Calculated properties

We ran DFT-LDA on orthorhombic intermetallic YNi4Ga (Cmmm, no. 65) and found that its V/N is 13 Å3/atom. When cubic intermetallic SrLaNi4 (F-43m, no. 216) is calculated with vdW-DF2, the V/N is 19 Å3/atom. We ran r2SCAN meta-GGA on CuInSb (P4/nmm) and found that its V/N is 22 Å3/atom. When monoclinic Au3PSSe3 (Cm, no. 8) is calculated with DFT-LDA, the V/N is 22 Å3/atom.